CaScSe2 (P4/mmm), (110) surface, 14.0 Å film
functional: r2SCAN+rVV10
workfunction: 2.50 eV

InAlAsSb(110) (Pmn2$_1$, no. 31), 15.0 Å film
functional: SCAN
remark: doubtful: it includes the strain energy of another functional's geometry
surface energy σ: 0.54 J m-2

V$_3$Ru(001) (Cmcm, no. 63), 6.3 Å film
functional: HSE03
DOS near E$_F$ (about ±0.2 eV): 0.987 states/eV per atom

RhPd2In6 (P-3m1), (11-20) surface, 8.9 Å film
functional: r²SCAN
calculated bandgap energy: 0.00 eV

Cd$_5$S$_3$SeTe (Imm2, no. 44)
functional: mBEEF
remark: doubtful: it includes the strain energy of another functional's geometry
formation energy from the elements: -0.68 eV per atom

Rb2PdF3Br (Amm2), neutral Pd vacancy, 28-atom cell
functional: MS1
net spin magnetic moment per cell: 2.001 μ_B
max. atomic spin moment m$_s$: 0.510 μ_B

Sr$_3$Ga$_4$(010) (Immm, no. 71), 11.8 Å film
functional: PBEsol
calculated bandgap energy: 0.00 eV

Sr2NbN3 (C2/c)
functional: HSE06
average volume per atom: 17.6 Å3/atom

Co$_3$NiAl$_4$ (P4/mmm, no. 123), neutral vacancy on the nickel sublattice, 32-atom cell, from the pure elements
functional: PBEsol
energy of formation: 1.18 eV

HfTaSi$_2$C$_4$ (P3m1, no. 156)
functional: r2SCAN+SOC
DOS near E$_F$ (about ±0.2 eV): 0.347 states/eV per atom

Ir$_3$PtGa$_4$ (P4/mmm, no. 123), neutral gallium-on-platinum antisite, 32-atom cell, from the pure elements
functional: PET-OMAD-S (machine-learned potential)
energy of formation: 1.44 eV

LaYFe2CGe2 (Cm), (010) surface, 8.0 Å film
functional: HSE06
DOS near E$_F$ (about ±0.2 eV): 0.284 states/eV per atom
spin polarization near the Fermi level: 35.22 %
max. atomic spin moment m$_s$: 2.268 μ_B

Ni$_2$ZnAl$_2$ (P$\bar{3}$m1, no. 164), neutral vacancy on the nickel sublattice, 30-atom cell, from the pure elements
functional: SCAN
remark: doubtful: it includes the strain energy of another functional's geometry
energy of formation: 1.64 eV

TiNi$_2$Si$_2$ (I4/mmm, no. 139), neutral carbon interstitial defect, 25-atom cell, from the pure elements
functional: r²SCAN
energy of formation: 1.92 eV

InSbO$_3$ (R$\bar{3}$, no. 148), atomically thin sheet, 3 layers
functional: HSE06+D3(BJ)
calculated lowest direct bandgap: 4.296 eV

Cd$_3$In$_2$O$_6$ (R3m, no. 160), substitutional gallium on the indium site (5-fold site), 1 in 6
functional: DSH
calculated max. energy gap near E$_F$: 2.120 eV
calculated HOMO-LUMO gap: 2.120 eV